Relaxed structures from a DFT study of these cases:
- an O vacancy with added N near the interface of monoclinic HfO2(001) on amorphous SiO2
- an O vacancy near the interface of monoclinic HfO2(001) on amorphous SiO2

They can include metastable forms and reference structures, such as a clean host or a free molecule. Learned potentials proposed many of the starting structures, and made any amorphous part.

A periodic cell (Hf50NO177Si39, charge +4, net moment 1 μB), relaxed in r2SCAN:
267
Lattice="11.4649 0 0 0.1224 11.5557 0 0 0 26.6217" pbc="T T T"
O 0.565 4.064 0.006
O 10.543 1.773 0.06
O 1.309 6.712 0.12
O 2.981 8.634 0.089
O 7.977 8.813 0.119
O 3.54 11.324 0.114
O 6.038 4.105 0.164
O 2.814 2.26 0.525
O 0.65 9.248 0.453
O 7.463 0.245 0.61
O 9.672 5.199 0.566
Hf 5.711 11.321 0.715
O 5.438 6.855 0.768
Hf 10.035 8.96 0.948
Hf 3.515 6.779 1.114
Hf 0.793 2.186 1.195
Hf 7.764 4.456 1.161
Hf 9.163 0.728 1.356
Hf 4.627 3.113 1.475
Hf 2.444 10.08 1.549
Hf 0.143 5.512 1.579
Hf 6.849 7.905 1.632
O 8.312 2.68 1.714
O 1.232 0.279 1.765
O 3.613 4.853 1.767
O 5.885 9.647 1.868
O 10.714 7.306 1.986
O 5.458 1.387 2.381
O 7.785 6.081 2.404
O 10.151 10.635 2.38
O 0.936 3.732 2.522
O 3.328 8.308 2.569
O 10.832 1.7 2.709
O 6.293 3.979 2.73
O 8.637 8.593 2.692
O 1.74 6.254 2.759
O 3.899 10.895 2.79
O 8.171 0.532 3.247
O 10.39 5.079 3.22
O 1.271 9.689 3.24
O 3.521 2.793 3.259
O 5.932 7.522 3.461
Hf 0.354 11.511 3.646
Hf 7.15 2.246 3.65
Hf 2.611 4.583 3.722
Hf 9.534 6.93 3.694
Hf 4.891 9.296 3.761
Hf 3.99 0.98 4.059
Hf 10.878 3.294 4.144
Hf 6.342 5.625 4.141
Hf 1.788 7.905 4.134
Hf 8.697 10.261 4.066
O 1.959 0.693 4.437
O 4.34 5.346 4.446
O 6.687 9.998 4.434
O 8.866 3.004 4.452
O 11.26 7.509 4.56
O 5.896 1.274 5.028
O 10.574 10.507 5.028
O 1.326 3.582 5.099
O 8.243 5.888 5.066
O 3.674 8.206 5.145
O 11.173 1.428 5.329
O 6.606 3.735 5.333
O 8.981 8.348 5.348
O 2.08 6.029 5.388
O 4.413 10.678 5.364
O 3.615 1.993 5.907
O 10.509 4.338 5.936
O 1.392 8.958 5.909
O 8.31 11.261 5.898
O 5.981 6.535 6.02
Hf 1.616 1.683 6.297
Hf 8.493 4.009 6.307
Hf 10.875 8.58 6.335
Hf 6.322 10.932 6.294
Hf 3.959 6.307 6.353
Hf 9.925 0.377 6.7
Hf 5.34 2.701 6.705
Hf 7.722 7.308 6.746
Hf 3.139 9.609 6.75
Hf 0.779 5.011 6.773
O 8.989 2.198 7.109
O 4.366 4.473 7.122
O 6.726 9.084 7.069
O 2.226 11.429 7.12
O 11.356 6.818 7.23
O 10.911 10.236 7.636
O 6.223 1.005 7.657
O 1.67 3.306 7.716
O 8.589 5.616 7.714
O 4.025 7.907 7.741
O 0.127 1.231 7.961
O 7.029 3.583 7.951
O 2.457 5.87 8.021
O 9.379 8.147 8.014
O 4.805 10.475 7.974
O 8.838 0.043 8.503
O 2.018 9.239 8.511
O 4.273 2.362 8.55
O 11.174 4.659 8.603
O 6.691 7.01 8.645
Hf 7.919 1.837 8.884
Hf 5.714 8.775 8.915
Hf 1.132 11.071 8.911
Hf 3.329 4.151 8.958
Hf 10.238 6.459 9.053
Hf 4.709 0.55 9.314
Hf 9.449 9.793 9.31
Hf 0.148 2.838 9.364
Hf 7.14 5.169 9.369
Hf 2.472 7.471 9.387
O 7.442 9.521 9.677
O 5.114 4.888 9.785
O 2.742 0.095 9.865
O 9.635 2.388 9.86
O 0.535 7.034 9.939
O 11.296 10.086 10.188
O 6.585 0.827 10.259
O 2.039 3.075 10.326
O 8.993 5.284 10.303
O 4.407 7.723 10.338
O 7.314 3.284 10.515
O 0.492 0.967 10.578
O 2.842 5.543 10.626
O 5.199 10.176 10.601
O 9.674 7.875 10.758
O 4.319 1.599 11.109
O 2.108 8.816 11.129
O 9.04 10.893 11.114
O 11.245 3.818 11.239
O 6.755 6.149 11.456
Hf 7.148 10.475 11.5
Hf 2.334 1.292 11.574
Hf 9.193 3.61 11.563
Hf 4.773 5.867 11.552
Hf 0.086 8.144 11.744
Hf 6.117 2.217 11.822
Hf 3.856 9.202 11.804
Hf 10.816 11.475 11.856
Hf 1.491 4.584 12.017
O 5.069 3.976 12.42
O 7.341 8.803 12.431
Hf 8.35 7.082 12.458
O 1.515 6.797 12.595
N 3.541 11.18 12.592
O 11.124 9.766 12.693
O 9.655 1.505 12.802
O 7.132 0.579 12.877
O 2.568 2.967 12.856
O 7.672 2.976 13.017
O 9.294 4.978 13.023
O 4.067 7.562 12.976
O 0.899 0.568 13.131
O 10.469 7.066 13.225
O 4.768 10.906 13.21
O 3.299 5.269 13.326
Si 8.256 1.582 13.633
Si 3.96 3.502 13.577
O 0.41 4.752 13.634
Si 2.752 6.792 13.637
O 4.848 1.934 13.654
Si 10.52 5.548 13.955
O 1.767 9.88 14.258
O 8.006 6.931 14.392
Si 4.834 0.521 14.465
Si 0.85 11.259 14.512
O 10.745 10.973 14.875
O 3.939 3.718 15.138
O 2.393 7.423 15.071
O 8.216 1.583 15.246
O 3.551 0.306 15.33
O 6.091 0.261 15.391
O 10.305 5.306 15.533
O 9.07 9.03 15.484
Si 1.768 8.856 15.552
Si 8.232 7.667 15.815
O 1.219 0.281 15.961
O 0.225 8.776 16
Si 10.396 9.791 15.968
Si 6.922 1.387 16.25
O 6.046 2.751 16.389
O 6.802 7.972 16.462
Si 2.76 11.279 16.535
Si 4.676 3.623 16.565
O 2.703 9.65 16.62
O 4.924 5.155 16.98
O 9.023 6.871 17
Si 10.227 5.797 17.087
O 10.182 10.409 17.423
O 3.594 2.919 17.512
O 0.171 6.489 17.483
O 7.226 0.804 17.703
O 4.588 7.732 17.674
Si 6.073 8.39 17.833
O 3.162 0.323 17.911
O 6.255 9.985 17.922
Si 4.227 6.186 18.031
O 2.64 5.976 18.096
O 9.977 4.676 18.261
Si 3.028 1.826 18.538
Si 1.201 6.343 18.723
O 1.461 2.029 18.817
Si 7.028 11.14 18.756
Si 10.068 10.649 19.014
O 6.649 7.794 19.242
O 10.776 0.432 19.355
O 4.909 5.814 19.445
O 8.477 10.734 19.37
O 1.308 7.728 19.533
Si 10.684 4.415 19.736
O 0.653 5.175 19.699
O 3.967 1.896 19.831
O 10.759 9.429 19.832
Si 0.331 1.56 19.89
O 5.961 11.531 19.898
O 10.891 2.867 20.128
Si 6.148 6.562 20.157
O 7.387 5.573 20.398
Si 0.722 8.927 20.417
O 1.82 10.13 20.415
Si 4.797 0.86 20.751
O 9.811 4.993 20.979
O 1.141 1.005 21.206
O 3.649 0.007 21.55
Si 2.17 11.244 21.549
Si 8.339 5.062 21.595
O 5.544 6.945 21.632
O 5.772 1.736 21.686
O 5.226 4.282 22.023
O 0.541 8.467 21.977
O 7.76 3.611 22.106
Si 6.256 3.078 22.395
Si 5.042 5.776 22.623
O 8.283 6.125 22.85
O 1.684 10.607 22.993
O 3.528 5.934 23.136
Si 0.765 9.293 23.34
O 6.123 2.681 23.981
O 5.926 5.827 23.99
O 10.801 9.677 23.992
Si 7.349 6.543 24.104
O 10.206 0.6 24.293
O 1.581 4.786 24.261
O 7.126 8.115 24.327
O 11.315 2.889 24.369
Si 3.096 5.184 24.487
O 1.446 8.38 24.516
O 8.303 10.379 24.499
O 3.672 1.429 24.65
O 10.563 5.355 24.741
Si 9.845 10.686 24.779
Si 4.849 2.551 24.919
O 4.002 3.928 24.93
Si 0.274 4.298 25.015
Si 11.157 1.521 25.16
Si 7.301 9.392 25.3
O 8.048 5.955 25.49
O 1.199 1.008 25.657
O 5.965 10.165 25.738
Si 9.643 6.118 25.809
O 3.231 6.2 25.77
Si 2.817 1.062 25.973
O 10.159 7.604 26.029
Si 1.509 8.24 26.103
O 5.321 1.993 26.412
O 9.999 10.711 26.415

A periodic cell (Hf50NO177Si39, charge +3), relaxed in r2SCAN:
267
Lattice="11.4649 0 0 0.1224 11.5557 0 0 0 26.6217" pbc="T T T"
O 10.482 1.864 0.111
O 0.527 4.106 0.059
O 2.902 8.664 0.105
O 7.937 8.857 0.106
O 3.442 11.34 0.115
O 1.203 6.758 0.218
O 6.131 4.173 0.308
O 2.781 2.318 0.526
O 9.629 5.328 0.531
O 0.603 9.331 0.52
O 7.456 0.269 0.633
Hf 5.687 11.413 0.636
O 5.489 7.011 0.764
Hf 3.573 6.794 0.905
Hf 10.002 9.04 0.956
Hf 0.777 2.262 1.215
Hf 7.745 4.524 1.23
Hf 9.127 0.815 1.395
Hf 4.707 3.205 1.372
Hf 0.133 5.614 1.569
Hf 2.409 10.116 1.558
Hf 6.828 8.031 1.671
O 1.197 0.341 1.806
O 8.293 2.718 1.817
O 3.597 4.927 1.766
O 5.824 9.753 1.89
O 10.641 7.387 2.019
O 5.468 1.484 2.385
O 10.134 10.724 2.419
O 7.752 6.197 2.474
O 0.91 3.803 2.55
O 3.287 8.373 2.593
O 8.615 8.705 2.728
O 10.816 1.78 2.754
O 6.289 4.064 2.83
O 3.836 10.988 2.829
O 1.645 6.298 2.863
O 10.324 5.144 3.24
O 8.143 0.592 3.297
O 3.525 2.872 3.251
O 1.236 9.754 3.292
O 5.898 7.616 3.516
Hf 0.214 0.024 3.647
Hf 7.132 2.321 3.661
Hf 2.622 4.649 3.685
Hf 9.501 6.997 3.693
Hf 4.832 9.372 3.752
Hf 3.974 1.081 4.03
Hf 10.864 3.385 4.137
Hf 1.776 7.96 4.129
Hf 8.67 10.336 4.083
Hf 6.318 5.722 4.154
O 1.939 0.792 4.463
O 8.852 3.077 4.512
O 4.318 5.434 4.496
O 6.653 10.081 4.463
O 11.228 7.585 4.603
O 5.861 1.339 5.058
O 1.308 3.66 5.118
O 8.215 5.957 5.129
O 10.548 10.57 5.079
O 3.647 8.268 5.194
O 11.146 1.496 5.361
O 6.581 3.8 5.395
O 8.943 8.422 5.385
O 4.37 10.737 5.402
O 2.064 6.112 5.457
O 8.283 11.337 5.944
O 3.6 2.068 5.951
O 10.501 4.432 5.972
O 1.372 9.035 5.958
O 5.963 6.613 6.084
Hf 1.599 1.767 6.28
Hf 8.482 4.088 6.308
Hf 10.855 8.671 6.332
Hf 6.287 11.018 6.279
Hf 3.942 6.392 6.369
Hf 9.908 0.445 6.7
Hf 5.322 2.779 6.714
Hf 0.77 5.101 6.766
Hf 7.709 7.391 6.759
Hf 3.11 9.686 6.76
O 8.979 2.268 7.137
O 6.697 9.167 7.107
O 4.322 4.535 7.153
O 2.188 11.501 7.159
O 11.354 6.92 7.285
O 6.192 1.09 7.686
O 1.652 3.405 7.734
O 10.902 10.321 7.699
O 8.602 5.708 7.779
O 4.01 8 7.809
O 0.103 1.321 7.976
O 7.028 3.672 7.979
O 9.354 8.248 8.047
O 4.777 10.572 8.022
O 2.452 5.98 8.099
O 8.828 0.119 8.543
O 11.156 4.757 8.642
O 2.007 9.327 8.596
O 4.28 2.45 8.675
O 6.689 7.102 8.699
Hf 7.896 1.897 8.864
Hf 5.707 8.868 8.918
Hf 1.083 11.149 8.914
Hf 3.305 4.237 8.96
Hf 10.267 6.575 9.057
Hf 4.688 0.604 9.345
Hf 0.098 2.92 9.324
Hf 7.172 5.26 9.354
Hf 2.5 7.58 9.439
Hf 9.405 9.873 9.357
O 7.393 9.632 9.729
O 5.132 4.993 9.759
O 2.69 0.231 9.895
O 9.589 2.497 9.874
O 0.591 7.097 10.015
O 6.55 0.924 10.271
O 1.974 3.172 10.315
O 11.277 10.148 10.274
O 8.998 5.422 10.417
O 4.439 7.807 10.445
O 7.3 3.379 10.528
O 0.381 1.059 10.59
O 2.886 5.576 10.711
O 9.745 7.966 10.726
O 5.143 10.268 10.655
O 11.193 3.894 11.243
O 8.965 11 11.168
O 4.3 1.548 11.326
O 2.153 8.964 11.286
Hf 2.202 1.409 11.52
Hf 4.835 5.964 11.488
O 6.783 6.162 11.467
Hf 9.168 3.676 11.582
Hf 7.078 10.469 11.625
Hf 6.128 2.317 11.76
Hf 0.14 8.279 11.767
Hf 10.736 11.515 11.891
Hf 1.385 4.694 11.958
Hf 3.955 9.27 11.961
Hf 8.492 7.049 12.336
O 7.611 8.777 12.321
O 4.941 3.994 12.422
O 1.547 6.825 12.608
N 3.483 11.485 12.687
O 2.469 3.067 12.827
O 10.981 9.828 12.798
O 7.003 0.698 12.882
O 9.584 1.552 12.864
O 4.053 7.493 13.027
O 0.946 0.495 13.103
O 7.584 3.051 13.056
O 9.324 4.936 13.12
O 10.549 7.028 13.11
O 5.504 9.997 13.334
Si 3.757 3.761 13.532
Si 8.161 1.64 13.65
O 0.437 4.758 13.663
O 3.202 5.264 13.722
Si 2.722 6.812 13.708
O 3.834 0.379 13.752
Si 10.561 5.579 13.977
O 8.194 7.009 14.31
O 1.727 9.671 14.263
Si 1.037 11.182 14.49
Si 5.111 10.836 14.629
O 4.303 3.022 14.806
O 11.01 11.066 15.124
O 2.28 7.308 15.164
O 8.115 1.511 15.255
O 5.881 0.332 15.376
O 8.883 9.304 15.463
O 1.937 0.215 15.623
O 10.408 5.449 15.569
Si 1.472 8.65 15.566
Si 8.257 7.788 15.708
O 11.346 8.529 15.68
O 4.151 10.102 15.656
Si 10.341 9.801 15.949
Si 6.849 1.288 16.283
O 6.757 7.889 16.274
Si 4.614 3.34 16.391
O 6.083 2.68 16.594
O 4.531 4.941 16.562
Si 2.936 10.739 16.564
O 9.096 7.092 16.933
O 2.042 9.418 16.878
Si 10.268 5.982 17.1
O 3.463 2.61 17.23
O 4.574 7.517 17.493
O 10.304 10.23 17.477
O 0.2 6.662 17.575
O 7.209 0.567 17.654
Si 6.055 8.185 17.695
O 3.393 0.009 17.788
Si 4.177 5.964 17.799
O 6.223 9.774 17.891
O 2.618 5.883 18.124
O 9.977 4.82 18.221
Si 3.06 1.516 18.351
O 1.485 1.577 18.645
Si 7.005 10.921 18.732
Si 1.235 6.363 18.794
O 5.086 5.42 19.018
O 6.665 7.506 19.035
Si 10.072 10.486 19.056
O 8.461 10.507 19.323
O 10.682 0.317 19.427
O 4.034 1.741 19.601
Si 10.693 4.387 19.657
O 0.639 5.178 19.707
O 1.442 7.691 19.667
Si 0.334 1.426 19.796
O 10.992 2.815 19.817
Si 6.147 6.251 19.92
O 10.792 9.297 19.884
O 5.942 11.326 19.867
O 7.401 5.336 20.294
O 1.82 10.144 20.439
Si 0.778 8.894 20.5
Si 4.831 0.786 20.65
O 9.813 4.801 20.947
O 1.128 1.016 21.169
O 5.373 6.694 21.284
O 3.649 0.054 21.515
O 5.874 1.688 21.471
Si 8.341 4.967 21.559
Si 2.172 11.272 21.568
O 5.212 4.133 21.969
O 0.583 8.484 22.058
O 7.759 3.568 22.19
Si 6.258 2.961 22.366
Si 5.011 5.66 22.478
O 8.305 6.186 22.653
O 1.706 10.646 23.012
O 3.533 5.801 23.061
Si 0.762 9.352 23.408
O 5.989 5.874 23.752
O 6.051 2.422 23.89
Si 7.395 6.608 23.943
O 10.787 9.811 23.967
O 7.133 8.173 24.233
O 10.133 0.712 24.331
O 11.238 3.002 24.419
O 1.718 4.691 24.379
Si 3.236 5.176 24.531
O 8.286 10.428 24.501
O 3.514 1.431 24.596
O 1.364 8.434 24.6
O 10.714 5.522 24.761
Si 9.816 10.777 24.799
Si 4.803 2.422 24.888
O 4.157 3.892 24.927
Si 0.334 4.377 25.062
Si 11.084 1.631 25.206
O 8.131 6.025 25.28
Si 7.282 9.413 25.272
O 1.115 1.093 25.708
O 3.485 6.234 25.678
O 5.945 10.198 25.703
Si 9.668 6.225 25.764
Si 2.752 1.107 25.988
O 10.134 7.732 26.018
Si 1.401 8.242 26.193
O 5.21 1.831 26.372
O 9.977 10.787 26.428

A periodic cell (Hf50NO177Si39, charge +2, net moment 1 μB), relaxed in r2SCAN:
267
Lattice="11.4649 0 0 0.1224 11.5557 0 0 0 26.6217" pbc="T T T"
O 10.483 1.872 0.123
O 0.531 4.112 0.068
O 2.898 8.668 0.106
O 7.94 8.859 0.116
O 3.442 11.343 0.118
O 1.198 6.763 0.222
O 6.139 4.176 0.311
O 2.777 2.323 0.523
O 9.634 5.332 0.541
O 0.6 9.339 0.522
O 7.455 0.282 0.628
Hf 5.687 11.419 0.65
O 5.487 7.024 0.764
Hf 3.573 6.802 0.923
Hf 10.003 9.044 0.972
Hf 0.778 2.267 1.229
Hf 7.748 4.527 1.242
Hf 9.125 0.817 1.405
Hf 4.711 3.209 1.375
Hf 0.136 5.619 1.583
Hf 2.41 10.118 1.566
Hf 6.829 8.032 1.683
O 1.203 0.348 1.813
O 8.303 2.724 1.824
O 3.606 4.933 1.77
O 5.837 9.761 1.899
O 10.647 7.394 2.029
O 5.468 1.485 2.377
O 10.135 10.726 2.425
O 7.753 6.2 2.482
O 0.911 3.809 2.556
O 3.29 8.378 2.594
O 8.619 8.705 2.735
O 10.82 1.781 2.765
O 6.292 4.064 2.834
O 3.841 10.988 2.828
O 1.656 6.302 2.865
O 3.518 2.872 3.234
O 10.327 5.15 3.246
O 8.139 0.593 3.294
O 1.234 9.755 3.288
O 5.892 7.616 3.514
Hf 0.22 0.029 3.662
Hf 7.143 2.329 3.674
Hf 2.627 4.652 3.696
Hf 9.507 7.004 3.713
Hf 4.837 9.38 3.763
Hf 3.978 1.088 4.029
Hf 1.781 7.966 4.142
Hf 8.675 10.34 4.095
Hf 10.869 3.392 4.152
Hf 6.324 5.726 4.168
O 1.946 0.777 4.476
O 8.859 3.076 4.522
O 4.325 5.427 4.501
O 6.659 10.074 4.471
O 11.237 7.584 4.616
O 5.863 1.347 5.045
O 1.313 3.669 5.117
O 8.223 5.966 5.137
O 10.554 10.579 5.081
O 3.651 8.279 5.195
O 11.162 1.504 5.37
O 6.598 3.812 5.397
O 8.954 8.43 5.391
O 4.381 10.748 5.405
O 2.073 6.119 5.459
O 3.6 2.101 5.912
O 8.288 11.352 5.934
O 10.506 4.446 5.973
O 1.378 9.059 5.953
O 5.968 6.631 6.076
Hf 1.61 1.771 6.295
Hf 8.489 4.095 6.33
Hf 6.295 11.014 6.295
Hf 3.947 6.4 6.382
Hf 10.864 8.677 6.353
Hf 9.917 0.445 6.713
Hf 5.321 2.781 6.707
Hf 0.779 5.104 6.782
Hf 7.714 7.398 6.779
Hf 3.118 9.694 6.776
O 8.998 2.279 7.146
O 6.717 9.178 7.123
O 4.356 4.557 7.162
O 2.238 11.531 7.201
O 11.38 6.932 7.306
O 6.199 1.098 7.665
O 1.653 3.407 7.722
O 10.915 10.328 7.701
O 8.604 5.711 7.792
O 4.013 8.005 7.806
O 0.115 1.31 7.982
O 7.032 3.675 7.989
O 9.365 8.248 8.041
O 4.79 10.565 8.024
O 2.468 5.973 8.096
O 8.811 0.11 8.519
O 4.244 2.438 8.581
O 11.153 4.747 8.637
O 1.999 9.322 8.581
O 6.677 7.098 8.691
Hf 7.903 1.901 8.874
Hf 5.705 8.873 8.95
Hf 3.337 4.245 8.969
Hf 1.117 11.161 8.954
Hf 10.273 6.571 9.069
Hf 4.693 0.629 9.337
Hf 0.107 2.907 9.332
Hf 7.157 5.268 9.383
Hf 9.41 9.879 9.366
Hf 2.513 7.585 9.457
O 5.135 4.997 9.805
O 7.413 9.574 9.761
O 9.597 2.473 9.888
O 2.727 0.153 9.992
O 0.616 7.017 10.055
O 6.553 0.928 10.237
O 1.976 3.186 10.293
O 11.286 10.16 10.266
O 8.985 5.431 10.443
O 4.426 7.841 10.443
O 7.313 3.379 10.531
O 0.429 1.079 10.593
O 2.91 5.612 10.691
O 9.79 7.954 10.688
O 5.178 10.29 10.654
O 8.977 11.043 11.131
O 4.304 1.709 11.151
O 11.183 3.905 11.231
O 2.129 9 11.236
Hf 4.812 6.022 11.547
O 6.764 6.222 11.48
Hf 2.292 1.466 11.565
Hf 9.171 3.661 11.598
Hf 6.123 2.313 11.744
Hf 7.114 10.435 11.657
Hf 0.144 8.309 11.761
Hf 1.348 4.802 11.879
Hf 10.756 11.544 11.88
Hf 3.892 9.451 11.963
Hf 8.521 7.03 12.347
O 5.003 3.995 12.417
O 7.846 8.817 12.353
O 1.567 6.888 12.594
O 2.457 3.265 12.745
O 7.023 0.7 12.832
O 10.936 9.836 12.776
O 9.59 1.569 12.867
O 4.023 7.698 13.021
O 0.926 0.444 13.066
O 7.589 3.059 13.058
O 9.383 4.905 13.138
O 10.564 7.03 13.113
O 3.347 1.033 13.349
O 5.706 9.874 13.309
N 3.854 11.341 13.254
Si 3.775 3.848 13.484
Si 8.152 1.639 13.631
O 3.427 5.436 13.577
O 0.52 4.822 13.658
Si 2.75 6.915 13.683
Si 10.61 5.581 13.98
O 1.688 9.598 14.242
O 8.186 6.966 14.318
Si 5.05 10.798 14.459
Si 1.06 11.14 14.454
O 4.194 3.145 14.814
O 11.035 11.03 15.118
O 5.712 0.42 15.207
O 8.048 1.466 15.228
O 2.27 7.266 15.17
O 8.892 9.269 15.478
O 1.97 0.153 15.583
O 10.448 5.433 15.572
Si 1.472 8.618 15.575
O 4.22 10.043 15.614
Si 8.251 7.759 15.708
O 11.348 8.497 15.727
Si 10.35 9.784 15.947
Si 6.718 1.258 16.18
O 6.755 7.856 16.286
Si 4.552 3.356 16.386
O 6.013 2.672 16.547
Si 3.004 10.693 16.498
O 4.512 4.948 16.62
O 9.084 7.05 16.933
O 2.092 9.389 16.858
Si 10.269 5.96 17.099
O 3.405 2.615 17.225
O 7.077 0.518 17.548
O 4.555 7.503 17.523
O 10.305 10.237 17.473
O 0.185 6.649 17.601
Si 6.04 8.157 17.695
O 3.55 11.547 17.73
Si 4.154 5.96 17.849
O 6.168 9.739 17.906
O 9.976 4.797 18.222
O 2.596 5.882 18.179
Si 3.038 1.474 18.307
O 1.463 1.491 18.619
Si 6.949 10.92 18.683
Si 1.208 6.364 18.825
O 6.667 7.484 19.036
Si 10.035 10.493 19.04
O 5.05 5.424 19.081
O 8.42 10.54 19.267
O 10.641 0.316 19.45
O 3.988 1.721 19.577
Si 10.683 4.372 19.66
O 0.613 5.186 19.746
O 1.399 7.7 19.688
Si 0.324 1.402 19.782
O 11.009 2.806 19.799
O 5.923 11.338 19.849
Si 6.141 6.252 19.942
O 10.738 9.304 19.891
O 7.39 5.324 20.307
O 1.776 10.149 20.441
Si 0.727 8.905 20.506
Si 4.8 0.786 20.626
O 9.796 4.761 20.954
O 1.113 1.019 21.168
O 5.397 6.714 21.319
O 3.631 0.043 21.504
O 5.828 1.702 21.451
Si 8.328 4.946 21.567
Si 2.152 11.273 21.563
O 5.201 4.147 21.985
O 0.54 8.498 22.067
O 7.739 3.549 22.195
Si 6.232 2.956 22.361
Si 5.014 5.674 22.5
O 8.302 6.166 22.664
O 1.697 10.648 23.014
O 3.535 5.822 23.079
Si 0.748 9.361 23.417
O 5.99 5.873 23.779
O 6.032 2.406 23.881
Si 7.399 6.604 23.956
O 10.781 9.827 23.986
O 7.142 8.172 24.241
O 10.119 0.724 24.346
O 11.238 3.006 24.43
O 1.719 4.692 24.382
Si 3.235 5.182 24.543
O 8.279 10.433 24.512
O 3.501 1.435 24.598
O 1.357 8.438 24.603
O 10.718 5.528 24.77
Si 9.806 10.788 24.816
Si 4.792 2.421 24.889
O 4.158 3.896 24.925
Si 0.337 4.381 25.073
Si 11.081 1.636 25.219
O 8.138 6.026 25.291
Si 7.28 9.413 25.285
O 1.109 1.086 25.71
O 3.48 6.233 25.695
O 5.942 10.194 25.716
Si 9.675 6.231 25.776
Si 2.746 1.108 25.993
O 10.136 7.739 26.026
Si 1.397 8.246 26.198
O 5.206 1.835 26.37
O 9.971 10.795 26.442
